tetragonal KBa3Nb4O12 in P4/mmm, N-for-O substitution (site 3 of 3), 1 in 24 by PBEsol (remark: doubtful) -> substitution energy 2.94 eV
rhombohedral CdZn3SeTe3 in R3m, In-for-Cd substitution, 1 in 4 by AM05 (remark: doubtful: it includes the strain energy of another functional's geometry) -> substitution energy 0.95 eV
Cd3Hg3S4Se2 in P1 by PET-OMat-S (machine-learned potential) -> volume 27.8 Å³ per atom
monoclinic Sr2CuF8 in C2/m by HSE06 -> onset of strong absorption (10 per μm) 1.950 eV, reflectance at 589 nm 16.84 %, refractive index at 589 nm 2.059, extinction coefficient at 589 nm 0.739, refractive index at 193 nm 1.030, extinction coefficient at 193 nm 0.007
monoclinic Zr2TiN2(010) surface in C2/m, 4.6 Å film by r2SCAN+SOC -> density of states within about 0.2 eV of the Fermi level 0.462 states/eV per atom
tetragonal Pd4NiIn5 in P4/mmm by PBEsol -> formation energy -0.44 eV per atom
monoclinic Sc2BiSbTe6 in Pm, freestanding sheet, 1 layer by HSE06 -> computed band gap 1.57 eV
hexagonal La3PdSn3Ge2(10-10) surface in P-62m, 6.6 Å film by BEEF-vdW (remark: doubtful: it includes the strain energy of another functional's geometry) -> surface energy 0.69 J/m²
tetragonal cerium fluorosulfide in P4/nmm by HSE12s (remark: doubtful: the run may have ended in a false, metastable or unconverged electronic or spin state) -> net magnetic moment 0.33 μB per atom
tetragonal LaCoGeN in P4/nmm by r2SCAN+rVV10 -> density of states within about 0.4 eV of the Fermi level 0.435 states/eV per atom
hexagonal ZrIrP(10-10) surface in P-62m, 22.1 Å film by r2SCAN+SOC -> computed band gap 0.00 eV
orthorhombic Bi2SnO5 in Cmc2_1 by PBEsol -> volume 15.5 Å³ per atom
monoclinic SnGe5Te6 in Cm, neutral interstitial Te, 36-atom cell, from the pure elements by WC (remark: doubtful: it includes the strain energy of another functional's geometry) -> formation energy 1.72 eV
monoclinic Co2Pt5Ni3(100) surface in C2/m, 8.1 Å film by PET-OMat-S (machine-learned potential) -> surface energy 2.35 J/m²
hexagonal W2Ru3Co3 in P-6m2, Mo-for-W substitution (site 2 of 2), 1 in 6 by HSE06 -> density of states within about 0.4 eV of the Fermi level 0.456 states/eV per atom
rhombohedral calcium monouranate in R-3m by PBEsol (remark: doubtful) -> mean electron effective mass 4.17 electron masses